Compound	System	Theory	Remark	Quadrupole coupling C_Q of ⁶⁷Zn [MHz]
amorphous InGaZnO4 (cooled at 3 K/ps)	Zn atom (bonded to 4 O at 1.86 to 2.05 Å), defect-free, quenched sample 7	LAK on r2SCAN geometries	such values missed their lab check; a learned potential made the glass	-21.9